formula; symmetry; case; functional; remark; result
Sc3ZnGa2; P4/mmm, tetragonal; -; r2SCAN; -; softest optical mode frequency at q = 0 (negative if unstable) 107.4 1/cm
Ga2SiSe; I-42d, tetragonal; -1% (100) biaxial strain; PBEsol; without LO-TO splitting; ω_max(Γ) 405 1/cm
Ta3Pd2; I4/mmm; -1% biaxial strain in the (001) plane; PBEsol+DMFT; -; "max. long-lived d moment (PM state) 0.026 Bohr magnetons; largest instantaneous d-electron local moment 0.802 Bohr magnetons; quasiparticle mass enhancement factor m*/mb 1.008"
MgCN2; R-3m; -0.5% uniaxial strain along [0001]; HSE06; -; atomic volume 10.9 Å³ per atom
Sn2Ta3SbO12; P1, triclinic; -; vdW-DF-cx; -; me* 0.80 mₑ
Mg2HgZn3Te6; P3m1; -; PET-OMat-S (machine-learned potential); without LO-TO splitting; ω_max(Γ) 275 1/cm
AuAsO2; P21/m, monoclinic; -0.8% (001) biaxial strain; r2SCAN; -; "strain energy Es 0.354 meV atom⁻¹; ⟨σ∥⟩ (tension positive) -0.468 GPa"
BAl3P2Sb2; Cm; -; PET-OMat-S (machine-learned potential); -; θD from elastic constants 371.2 K